zincblende mercuric selenide (space group F-43m), sheared by +3.6% between the [110] and [001] axes
functional: MACE-MPA-0+D3(BJ) (machine-learned potential)
E_strain: 2.178 meV/atom
shear stress: 0.656 GPa